Calculated properties

A Zn atom (neighbours O at 1.97, 1.98, 2.03 and 2.04 Å; nearest metal Zn at 3.03 Å) in indium zinc oxide (amorphous, 2 In per 1 Zn) (defect-free, melt-quenched sample 7) was studied in LAK ΔSCF on r²SCAN geometries (remark: not checked against measurements; a learned potential made the glass), where its Zn 2p core-level shift (CLS) from the mean Zn binding energy in the pristine film equals -0.01 eV.